2×1-reconstructed Ge(001), otherwise H-terminated, reaction SiF4(g) → SiF3* + F* (dissociative adsorption) at the two atoms of one dimer (bare Ge and bare Ge), in-plane supercell area 2.56 nm² by HSE06-D3(BJ)//r2SCAN+rVV10 with a ωB97M-V cluster correction (remark: r2SCAN+rVV10 missed its lab check on barriers) → activation barrier (from the adsorbed state) 0.64 eV, transition-state energy (relative to the separated reactants) 0.33 eV, reverse barrier 1.05 eV, overall barrier (largest rise from any state to a later one) 0.64 eV